The (110) surface of MoPAs [C2/m] (8.9 Å film) was studied in HSE12, where its work function equals 4.86 eV.